Computed values

a shorted capacitor of polar (Pca21) ZrO2 (001) between Ir(110) electrodes (8 cation planes thick, fcc Ir strained to fit the film, abrupt single-domain model, polarization counted from cubic fluorite, polarized from bottom to top, with one O moved from the film's outermost layer into the electrode at the bottom interface, one per 80 Å², neutral cell) was studied in RPBE on r2SCAN+rVV10 geometries (remark: the same calculation in r2SCAN+rVV10 missed its lab check), where its total-energy change for uptake of that oxygen atom by the electrode equals 4.30 eV. a shorted capacitor of polar (Pca21) Hf0.5Zr0.5O2 (001) between Ta(110) electrodes (8 cation planes thick, ordered alloy, bcc Ta strained to fit the film, abrupt single-domain model, polarization counted from cubic fluorite, polarized from bottom to top, with one O moved from the film's outermost layer into the electrode at the top interface, one per 79 Å², neutral cell) was studied in RPBE on r2SCAN+rVV10 geometries (remark: the same calculation in r2SCAN+rVV10 missed its lab check), where its total-energy change for uptake of that oxygen atom by the electrode equals 1.42 eV. a shorted metal-ferroelectric-metal structure of Pca2_1 Hf0.5Zr0.5O2(001) with Hf(0001) as top and bottom electrodes (8 cation planes thick, ordered alloy, hcp Hf strained to fit the film, abrupt single-domain model, polarization counted from cubic fluorite, polarized from bottom to top, with one O moved from the film's outermost layer into the electrode at the bottom interface, one per 79 Å², neutral cell) was studied in RPBE on r2SCAN+rVV10 geometries (remark: the same calculation in r2SCAN+rVV10 missed its lab check; the electrode is strained by up to 5.1%), where its total-energy change for uptake of that oxygen atom by the electrode equals 0.35 eV. an orthorhombic (Pca2_1) HfO2(001) ferroelectric capacitor with Ti-terminated TiN(111) electrodes at zero bias (8 cation planes thick, rock-salt TiN strained to fit the film, abrupt single-domain model, polarization counted from cubic fluorite, polarized from bottom to top, with one O moved from the film's outermost layer into the electrode at the top interface, one per 79 Å², neutral cell) was studied in PBEsol on r2SCAN+rVV10 geometries (remark: the same calculation in r2SCAN+rVV10 missed its lab check; an electrode reconstructed; the defect may be spread over several sites), where its total-energy change for uptake of that oxygen atom by the electrode equals -0.03 eV. a shorted metal-ferroelectric-metal structure of Pca2_1 HfO2(001) with Mo(110) as top and bottom electrodes (8 cation planes thick, bcc Mo strained to fit the film, abrupt single-domain model, polarization counted from cubic fluorite, polarized from bottom to top, with one O moved from the film's outermost layer into the electrode at the bottom interface, one per 79 Å², neutral cell) was studied in LDA on r2SCAN+rVV10 geometries (remark: the same calculation in r2SCAN+rVV10 missed its lab check), where its total-energy change for uptake of that oxygen atom by the electrode equals 2.58 eV.